Computed values

RPA@r2SCAN gives Ti2SiC (P4/mmm) (remark: doubtful: the cell and its end members may not have kept one structure) an energy of mixing from TiC and TiSi in the Fm-3m structure of 443.7 meV/atom.